Computed values

| Crystal | Case | Method | Remark | Result |
|---|---|---|---|---|
| amorphous GeSe | reaction Ge-Ge + HCl → Ge-Cl + H-Ge of one molecule with one Ge-Ge bond, at one 2.52 Å bond picked as typical, with the attacked Ge bonded to 4 Ge, and the leaving Ge to 2 Se and 2 Ge at angles of 85°, 114° and 120° to the bond, with the molecule beside it, before it reacts | r2SCAN+rVV10 | a learned potential made the glass | Bader charge of the attacked Ge 0.08 e; Bader charge of the leaving Ge 0.55 e; Bader charge of the molecule's Cl -0.42 e; Bader charge of the transferred H 0.33 e |
| non-crystalline GeO2 | reaction Ge-O + CH3OH → Ge-OCH3 + H-O of one molecule with one Ge-O bond, at one 1.76 Å bond picked as typical, with the attacked Ge bonded to 4 O, and the leaving O to 2 Ge at an angle of 116° to the bond, at the transition state | r2SCAN+rVV10 | a learned potential made the glass; the highest of 2 saddles; a higher saddle may lie on the way | Bader charge of the attacked Ge 2.50 e; Bader charge of the leaving O -1.22 e; Bader charge of the molecule's O -1.22 e; Bader charge of the transferred H 0.64 e |
| non-crystalline GeSe2 | reaction Ge-Se + HBr → Ge-Br + H-Se of one molecule with one Ge-Se bond, at one 2.39 Å bond picked for a low transition state, with the attacked Ge bonded to 4 Se, and the leaving Se to 2 Ge at an angle of 103° to the bond, with the molecule beside it, before it reacts | r2SCAN+rVV10 | a learned potential made the glass | Bader charge of the attacked Ge 0.95 e; Bader charge of the leaving Se -0.51 e; Bader charge of the molecule's Br -0.21 e; Bader charge of the transferred H 0.17 e |
| non-crystalline GeS2 | reaction Ge-S + H2 → Ge-H + H-S of one molecule with one Ge-S bond, at one 2.26 Å bond picked as typical, with the attacked Ge bonded to 4 S, and the leaving S to 2 Ge at an angle of 82° to the bond, in the product | r2SCAN+rVV10 | a learned potential made the glass | Bader charge of the attacked Ge 1.38 e; Bader charge of the leaving S -0.34 e; Bader charge of the molecule's attacking H -0.27 e; Bader charge of the transferred H 0.01 e |